Computed values

| Crystal | Space group | Case | Theory | Remark | Result | observed |
|---|---|---|---|---|---|---|
| Cd3Sn2Se2Te3 | C2/m | - | DFT (r2SCAN) | - | volume 27.9 Å³ per atom | - |
| Ba2TlSbO6 | P4/mmm | P4/mmm chemical order, 67% hetero-pairs | hybrid DFT (HSE06) | doubtful | calculated band gap 0.49 eV | - |
| Ni3PdInBi | P-6m2 | - | PET-OMat-S (machine-learned potential) | - | volume 16.0 Å³ per atom | - |
| Ba5Bi4 | Cmce | under an applied pressure of 0.5 GPa | DFT (r2SCAN) | - | volume 42.8 Å³ per atom | - |
| Cd6SSe3Te2 | P3m1 | - | PET-OMAD-S (machine-learned potential) | - | formation energy -0.39 eV per atom | - |
| MnO4 | P2/m | FM | rev-vdW-DF2 | - | formation energy -0.88 eV per atom | - |
| Sc2NbAs3 | I4/mmm | - | DFT (LDA) | doubtful: it includes the strain energy of another functional's geometry | formation energy -1.09 eV per atom | - |
| MnFe5Ga4 | P4/mmm | +2.25% shear strain between [100] and [001] | hybrid DFT (HSE06) | doubtful: it relaxed to a cell whose proportions differ from the given one's by over 8% | magnetic moment 1.81 μB per atom | - |
| Ag4Au4Al | Cm | - | DFT (r2SCAN) | - | lattice constant a 12.15 Å; lattice constant b 4.146 Å; lattice constant c 8.616 Å; density 13.45 g/cm³; mean distance to the nearest neighbour 2.801 Å; β of the conventional cell 134.8 ° | - |
| Pt2PdFe3 | P3m1 | - | DFT (PBEsol) | - | volume 13.5 Å³ per atom | - |
| Mo5Re | C2/m | - | DFT (PBEsol) | - | density of states within about 0.2 eV of the Fermi level 0.776 states/eV per atom | - |
| ordered In0.25Ga0.75P0.5Sb0.5 | Cmm2 | +1.5% uniaxial strain parallel to [100] | hybrid DFT (HSE06) | - | calculated smallest direct gap 0.572 eV | - |
| CuBS2 | I-42d | - | PET-MAD-S 1.6 (machine-learned potential) | - | volume 14.1 Å³ per atom | - |
| Pb3Zn3S2Se4 | Cm | - | hybrid DFT (HSE06) | - | calculated smallest direct gap 1.799 eV | - |
| Pb7STe6 | R-3m | - | DFT (r2SCAN) | - | hole mass (harmonic mean over directions) 0.141 m_e | - |
| Pb2CdSnTe4 | R3m | - | TPSS | - | electron effective mass 0.17 electron masses | - |
| indium nitride (InN) | P42/mnm | - | GFN1-xTB (tight binding) | - | bulk modulus 67 GPa | InN (wurtzite, P63mc): bulk modulus 125.5 GPa (fitted with unusually high pressure derivative 12.7, angle-dispersive X-ray diffraction) |
| Ag2AsOF5 | Imm2 | - | hybrid DFT (HSE06) | - | calculated band gap 3.31 eV | - |
| xenon (Xe) | P63/mmc | under an applied pressure of 4.5 GPa | HSE06+D3 | - | calculated smallest direct gap 7.728 eV; hole mass (harmonic mean over directions) 0.877 m_e | Xe (fcc, Fm-3m) at ambient pressure: band gap 9.3 eV |
| Ta2CdBr6 | C2/m | - | rev-vdW-DF2 | - | calculated band gap 0.00 eV | - |
| HfScCu2Si2 | P21/m | +2.4% biaxial strain in the (100) plane, other dimensions held | DFT (r2SCAN) | - | density of states within about 0.4 eV of the Fermi level 0.417 states/eV per atom; mean in-plane stress, positive in tension 7.568 GPa | - |
| MgMnW2O8 | P2 | spins up-up-down | PBEsol+U | - | largest spin moment on one atom 4.584 μB; energy relative to the parallel start -5.571 meV per Mn atom | - |
| Ti2AlC MAX phase | P63/mmc | - | DFT (r2SCAN) | - | volume 13.9 Å³ per atom | - |
| C5H12N2S | P21/c | at 2 GPa | rVV10 | doubtful: the cell isn't fully relaxed | electron effective mass 3.63 electron masses | - |
| In3NAsSb | Cm | Cm order with 56% unlike pairs | DFT (LDA) | - | calculated band gap 0.00 eV | - |
| CoPt3Ni4 | P4/mmm | - | SevenNet-l3i5 (machine-learned potential) | - | elastic constant C44 117.5 GPa; Poisson's ratio (Hill average) 0.345; longitudinal speed of sound in a polycrystal 4.713 km/s; transverse speed of sound in a polycrystal 2.294 km/s; elastic Debye temperature 328.5 K | - |
| ordered In0.4Al0.6P | R3m | biaxial ε_∥ = -1%, (0001) plane | GFN1-xTB (tight binding) | - | volume 23.1 Å³ per atom | - |
| PbAg2SnS4 | Imma | - | DFT (PBEsol) | - | density of states within about 0.4 eV of the Fermi level 0.280 states/eV per atom; energy relative to the I222 (form 1) structure 0.960 meV/atom | - |
| Sc4GaC2Pb | P-6m2 | - | hybrid DFT (HSE06) | - | density of states within about 0.2 eV of the Fermi level 0.150 states/eV per atom; shear modulus (Hill average) 67.67 GPa; Young's modulus (Hill average) 164.4 GPa; elastic constant C11 202.1 GPa; elastic constant C12 66.05 GPa; elastic constant C13 29.51 GPa | - |
| Bi4SnSe4 | C2/m | - | DFT (r2SCAN) | doubtful: the gap is so narrow that the bands may be crossed or inverted | calculated band gap 0.06 eV | - |
| Ba2CoB2O6 | R-3m | biaxial ε_∥ = +1.2%, (0001) plane | SevenNet-0 (machine-learned potential) | - | volume 13.2 Å³ per atom | - |
| NiAg3 | P4/nmm | - | WC | - | density of states within about 0.2 eV of the Fermi level 0.603 states/eV per atom; spin polarisation near the Fermi level -38.07 %; largest spin moment on one atom 0.429 μB | - |